Simulation summary

Calculations on trigonal Au7In3Sn2Bi3 in P3m1, no. 156 with PBE yield a V/N of 25.3 Å³/atom.